First-principles data

Compound  Method  Remark  Result
a-Si40Se32S28  r2SCAN with HSE06's shift  a learned potential made the glass  refractive index (1550 nm) 2.102
amorphous 67.5SiO2·19.9K2O·12.6B2O3  r2SCAN  a learned potential made the glass  ε_s 5.44